With rMS-RPBEl, we obtain for a (100)-oriented surface of MgGa$_2$Al$_2$ (I4/mmm) (8.2 Å film) (remark: doubtful) a DOS near E$_F$ (about ±0.2 eV) of 0.357 states/eV per atom.

Calculations on a (100)-oriented surface of CaPt$_2$Ga$_2$ (P4/nmm) (8.2 Å film) with r2SCAN meta-GGA yield a DOS near E$_F$ (about ±0.2 eV) of 0.428 states/eV per atom.

Calculations on a nanosheet of TaFeTe$_2$ (P3m1) (1 layer) with rVV10 yield a DOS near E$_F$ (about ±0.2 eV) of 0.462 states/eV per atom, a spin polarisation near the Fermi level of -64.26 % and a maximum local spin moment of 1.081 μB.

With DFT-LDA, we obtain for Ni$_3$Bi$_2$Te$_2$ (C2/m) a DOS near E$_F$ (about ±0.2 eV) of 0.614 states/eV per atom.

With r2SCAN meta-GGA, we obtain for a (101)-oriented surface of Au$_5$Ag$_4$Ge (P4/mmm) (8.6 Å film) a DOS near E$_F$ (about ±0.2 eV) of 0.312 states/eV per atom.

Calculations on the (010) surface of Zr3B4 (Immm) (8.8 Å film) with SOGGA yield a DOS near E$_F$ (about ±0.2 eV) of 0.506 states/eV per atom.

Calculations on a (110)-oriented surface of ScPtNiSn (F-43m) (9.0 Å film) with r2SCAN meta-GGA yield a DOS near E$_F$ (about ±0.2 eV) of 0.619 states/eV per atom.

With HSE06 hybrid DFT, we obtain for a (001)-oriented surface of Ni$_2$SeTe$_2$ (P-1) (19.9 Å film) a DOS near E$_F$ (about ±0.2 eV) of 0.457 states/eV per atom.

Calculations on the (11-20) surface of Ti4SiC2As (P-6m2) (6.2 Å film) with DFT-LDA yield a DOS near E$_F$ (about ±0.2 eV) of 0.585 states/eV per atom.

Calculations on the (001) surface of Pt2Ni (I41/amd) (22.8 Å film) with r2SCAN meta-GGA (remark: doubtful) yield a DOS near E$_F$ (about ±0.2 eV) of 1.120 states/eV per atom and a spin polarisation near the Fermi level of -55.89 %.

With DFT-LDA, we obtain for a (001)-oriented surface of Ti$_5$Ir$_6$Zn (Immm) (18.5 Å film) a DOS near E$_F$ (about ±0.2 eV) of 0.800 states/eV per atom.

Calculations on SmTl (Pm-3m) with LDA+U yield a DOS near E$_F$ (about ±0.2 eV) of 4.076 states/eV per atom, an average Fermi velocity of 1.022 10⁵ m/s, a spin polarisation near the Fermi level of 85.04 % and a maximum local spin moment of 5.583 μB.

With DFT (PBEsol), we obtain for a (10-10)-oriented surface of Zr$_3$Rh$_2$PdAl$_3$ (P-62m) (6.2 Å film) a DOS near E$_F$ (about ±0.2 eV) of 0.982 states/eV per atom.

With r2SCAN+rVV10, we obtain for Sr$_3$Ni$_3$Ga$_4$ (R3m) a DOS near E$_F$ (about ±0.2 eV) of 0.319 states/eV per atom.

With HSE06 hybrid DFT, we obtain for the (10-10) surface of La6InSn2 (P-62m) (22.6 Å film) a DOS near E$_F$ (about ±0.2 eV) of 1.064 states/eV per atom.

Calculations on PtNb$_2$Te$_6$ (C2/m) with HSE06 hybrid DFT yield a DOS near E$_F$ (about ±0.2 eV) of 0.208 states/eV per atom.

Calculations on a (001)-oriented surface of SrIr$_4$Ga$_2$Ge$_4$ (I-42m) (4.5 Å film) with DFT (PBEsol) yield a DOS near E$_F$ (about ±0.2 eV) of 0.973 states/eV per atom.

With r2SCAN meta-GGA, we obtain for the (100) surface of CaZrP (P4/nmm) (6.2 Å film) a DOS near E$_F$ (about ±0.2 eV) of 0.843 states/eV per atom.

Calculations on the (0001) surface of Co2Si3 (P-3m1) (9.3 Å film) with PBEsol+SOC (remark: doubtful: a missing or small moment may come from starting with too little spin, or none) yield a DOS near E$_F$ (about ±0.2 eV) of 0.690 states/eV per atom.

Calculations on a (001)-oriented surface of VIr$_2$Al$_8$ (Immm) (16.6 Å film) with TM yield a DOS near E$_F$ (about ±0.2 eV) of 0.374 states/eV per atom.

With MS-B86bl, we obtain for a (110)-oriented surface of HfTi$_3$Ga$_2$ (Pmc2$_1$) (9.5 Å film) a DOS near E$_F$ (about ±0.2 eV) of 1.132 states/eV per atom.

With r2SCAN meta-GGA, we obtain for a (001)-oriented surface of Hf$_2$ZrNi (Pnma) (8.6 Å film) a DOS near E$_F$ (about ±0.2 eV) of 0.959 states/eV per atom.

With DFT (PBEsol), we obtain for a (110)-oriented surface of ScPt$_5$Zn$_4$ (P4/mmm) (8.2 Å film) (remark: doubtful) a DOS near E$_F$ (about ±0.2 eV) of 0.488 states/eV per atom.

Calculations on LaPdZn$_2$Si (Imm2) with DFT (PBEsol) yield a DOS near E$_F$ (about ±0.2 eV) of 0.529 states/eV per atom, a polycrystalline shear modulus in the Voigt-Reuss-Hill approximation of 36.57 GPa, a VRH Young's modulus of 98.10 GPa, a polycrystalline Poisson's ratio ν (Hill average) of 0.341, an isotropic aggregate V$_P$ of 4.550 km/s and a transverse wave speed c$_T$ in a polycrystalline solid of 2.233 km/s.